Compound & Space group & Theory & Volume per atom [Å^3/atom] \\
\hline
AgLi$_{3}$H$_{4}$Se$_{4}$ & P2 & HSE06 & 19 \\